| compound | space group | case | functional | remark | calculated widest DOS gap near the Fermi level E<sub>F</sub> [eV] | calculated electronic gap between occupied and empty levels [eV] | observed |
|---|---|---|---|---|---|---|---|
| ordered Ga<sub>0.75</sub>Al<sub>0.25</sub>Se<sub>0.75</sub>S<sub>0.25</sub> | P6<sub>3</sub>mc | - | HSE06+D3(BJ) | - | 1.936 | 1.936 | - |
| Mg<sub>3</sub>BN<sub>3</sub> | P6<sub>3</sub>/mmc | As substitutional on Mg (4-fold site), substitution level 1/18 | r²SCAN | doubtful: the moment doesn't fit the electron count, so bands are partly filled on this k-mesh | 1.444 | 0.000 | - |
| Sc<sub>2</sub>S<sub>3</sub> | Fddd | Nb substitutional on Sc (site 1 of 2), substitution level 1/16 | GGA-PBEsol | - | 0.527 | 0.000 | undoped Sc2S3 (Fddd): band gap 2.8 eV |
| CsPb<sub>2</sub>F<sub>5</sub> | I4/mmm | neutral O interstitial, 32-atom supercell | HSE | - | 3.226 | 3.226 | - |